DFT results

When orthorhombic BaGa2B2O7 [Cmcm, orthorhombic] is calculated with DFT-r2SCAN, the mean linear thermal expansion (1300 K) is 8.7 ppm/K. When trigonal BaMg5As4 [P-3m1, trigonal] (T = 300 K) is calculated with DFT-r2SCAN, the lattice thermal conductivity within one 100 nm grain (a) is 1.3 W/(m K), the lattice thermal conductivity within one 100 nm grain (b) is 1.3 W/(m K) and the lattice thermal conductivity within one 100 nm grain (c) is 1.1 W/(m K). We ran DFT-r2SCAN on rhombohedral YAsO3 [R3m, rhombohedral] (T = 300 K) and found that its cubic forces at classical thermal displacements percent of harmonic is 15, its four phonon percent of heat carrying phonons scattering is 9 and its tunnelling percent of conductivity is 2. When rhombohedral RbNdTe2 [R-3m, rhombohedral] is calculated with DFT-HSE06, the undoped Seebeck coefficient with scattering by density of states (900 K) is -40 μV/K.